Calculated properties

Calculations on ZrGe<sub>2</sub>O<sub>6</sub> in No. 8 with MACE-MPA-0 (machine-learned potential) (remark: doubtful) yield a shear modulus (Hill average) of 87.32 GPa, a Young's modulus (Hill average) of 224.1 GPa, a Poisson's ratio (Hill average) of 0.283, a longitudinal speed of sound in a polycrystal of 7.291 km/s, a transverse speed of sound in a polycrystal of 4.011 km/s and an elastic Debye temperature of 593.1 K.